DFT results

r2SCAN meta-GGA predicts that Fe2PtGa [P4/mmm] has an ωp of 5.10 eV, a square root of the mean-square Fermi velocity of 4.96 ×10⁵ m/s, a ρ0λ product of 10.7 ×10⁻¹⁶ Ω m², a minimum plasma energy ħω_p of 3.98 eV, a max. plasma freq. of 5.57 eV and a product of resistivity and electron mean free path along the most favourable axis of 9.40 ×10⁻¹⁶ Ω m².
r2SCAN meta-GGA predicts that Y3Rh2AgIn3 [P-62m] has an ωp of 4.07 eV, a square root of the mean-square Fermi velocity of 4.89 ×10⁵ m/s, a ρ0λ product of 15.9 ×10⁻¹⁶ Ω m², a minimum plasma energy ħω_p of 3.45 eV, a max. plasma freq. of 5.09 eV and a product of resistivity and electron mean free path along the most favourable axis of 11.7 ×10⁻¹⁶ Ω m².
r2SCAN meta-GGA gives VCrPt2 [Cmmm] an ωp of 3.79 eV, a square root of the mean-square Fermi velocity of 2.90 ×10⁵ m/s, a ρ0λ product of 11.5 ×10⁻¹⁶ Ω m², a minimum plasma energy ħω_p of 3.44 eV, a max. plasma freq. of 4.37 eV and a product of resistivity and electron mean free path along the most favourable axis of 8.77 ×10⁻¹⁶ Ω m².
r2SCAN meta-GGA gives K2Cr3As3 [Amm2] an ωp of 1.44 eV, a square root of the mean-square Fermi velocity of 3.06 ×10⁵ m/s, a ρ0λ product of 75.6 ×10⁻¹⁶ Ω m², a minimum plasma energy ħω_p of 0.23 eV, a max. plasma freq. of 2.33 eV and a product of resistivity and electron mean free path along the most favourable axis of 31.4 ×10⁻¹⁶ Ω m².
r2SCAN meta-GGA gives ZrAu [P4/mmm] an ωp of 6.33 eV, a square root of the mean-square Fermi velocity of 5.94 ×10⁵ m/s, a ρ0λ product of 7.77 ×10⁻¹⁶ Ω m², a minimum plasma energy ħω_p of 5.93 eV, a max. plasma freq. of 6.52 eV and a product of resistivity and electron mean free path along the most favourable axis of 7.14 ×10⁻¹⁶ Ω m².
r2SCAN meta-GGA predicts that Y3Ag2Zn [P4/mmm] has an ωp of 3.98 eV, a square root of the mean-square Fermi velocity of 4.73 ×10⁵ m/s, a ρ0λ product of 15.3 ×10⁻¹⁶ Ω m², a minimum plasma energy ħω_p of 3.78 eV, a max. plasma freq. of 4.07 eV and a product of resistivity and electron mean free path along the most favourable axis of 14.7 ×10⁻¹⁶ Ω m².
r2SCAN meta-GGA gives Y4IrPd3 [P4/mmm] an ωp of 5.66 eV, a square root of the mean-square Fermi velocity of 6.90 ×10⁵ m/s, a ρ0λ product of 11.0 ×10⁻¹⁶ Ω m², a minimum plasma energy ħω_p of 5.24 eV, a max. plasma freq. of 5.86 eV and a product of resistivity and electron mean free path along the most favourable axis of 9.99 ×10⁻¹⁶ Ω m².
r2SCAN meta-GGA predicts that Ba2Zn6GaAl [C2/m] has an ωp of 3.61 eV, a square root of the mean-square Fermi velocity of 4.99 ×10⁵ m/s, a ρ0λ product of 20.4 ×10⁻¹⁶ Ω m², a minimum plasma energy ħω_p of 2.48 eV, a max. plasma freq. of 4.18 eV and a product of resistivity and electron mean free path along the most favourable axis of 15.7 ×10⁻¹⁶ Ω m².
r2SCAN meta-GGA gives MgSn2 [R-3m] an ωp of 4.65 eV, a square root of the mean-square Fermi velocity of 8.89 ×10⁵ m/s, a ρ0λ product of 21.3 ×10⁻¹⁶ Ω m², a minimum plasma energy ħω_p of 4.30 eV, a max. plasma freq. of 5.27 eV and a product of resistivity and electron mean free path along the most favourable axis of 16.5 ×10⁻¹⁶ Ω m².
r2SCAN meta-GGA gives Sc4Au3Ga [R-3m] an ωp of 4.38 eV, a square root of the mean-square Fermi velocity of 4.87 ×10⁵ m/s, a ρ0λ product of 13.1 ×10⁻¹⁶ Ω m², a minimum plasma energy ħω_p of 3.81 eV, a max. plasma freq. of 4.64 eV and a product of resistivity and electron mean free path along the most favourable axis of 11.8 ×10⁻¹⁶ Ω m².
r2SCAN meta-GGA gives LaNiAg2 [Cmcm] an ωp of 3.58 eV, a square root of the mean-square Fermi velocity of 4.53 ×10⁵ m/s, a ρ0λ product of 18.2 ×10⁻¹⁶ Ω m², a minimum plasma energy ħω_p of 2.42 eV, a max. plasma freq. of 4.13 eV and a product of resistivity and electron mean free path along the most favourable axis of 14.3 ×10⁻¹⁶ Ω m².
r2SCAN meta-GGA predicts that La6RhAu3 [P2_1/c] has an ωp of 1.64 eV, a square root of the mean-square Fermi velocity of 1.84 ×10⁵ m/s, a ρ0λ product of 36.9 ×10⁻¹⁶ Ω m², a minimum plasma energy ħω_p of 1.42 eV, a max. plasma freq. of 1.93 eV and a product of resistivity and electron mean free path along the most favourable axis of 29.3 ×10⁻¹⁶ Ω m².
r2SCAN meta-GGA predicts that Au5Zn2 [C2/c] has an ωp of 6.70 eV, a square root of the mean-square Fermi velocity of 11.2 ×10⁵ m/s, a ρ0λ product of 12.7 ×10⁻¹⁶ Ω m², a minimum plasma energy ħω_p of 5.79 eV, a max. plasma freq. of 7.21 eV and a product of resistivity and electron mean free path along the most favourable axis of 10.9 ×10⁻¹⁶ Ω m².
r2SCAN meta-GGA predicts that La2YRh [Pnma] has an ωp of 1.94 eV, a square root of the mean-square Fermi velocity of 2.25 ×10⁵ m/s, a ρ0λ product of 31.3 ×10⁻¹⁶ Ω m², a minimum plasma energy ħω_p of 1.82 eV, a max. plasma freq. of 2.10 eV and a product of resistivity and electron mean free path along the most favourable axis of 27.8 ×10⁻¹⁶ Ω m².
r2SCAN meta-GGA gives Pd12Cu3Al [P4/mmm] an ωp of 5.36 eV, a square root of the mean-square Fermi velocity of 3.82 ×10⁵ m/s, a ρ0λ product of 7.97 ×10⁻¹⁶ Ω m², a minimum plasma energy ħω_p of 5.28 eV, a max. plasma freq. of 5.40 eV and a product of resistivity and electron mean free path along the most favourable axis of 7.85 ×10⁻¹⁶ Ω m².
r2SCAN meta-GGA predicts that RhTi3Te6 [R-3] has an ωp of 2.29 eV, a square root of the mean-square Fermi velocity of 2.91 ×10⁵ m/s, a ρ0λ product of 29.0 ×10⁻¹⁶ Ω m², a minimum plasma energy ħω_p of 2.14 eV, a max. plasma freq. of 2.37 eV and a product of resistivity and electron mean free path along the most favourable axis of 27.5 ×10⁻¹⁶ Ω m².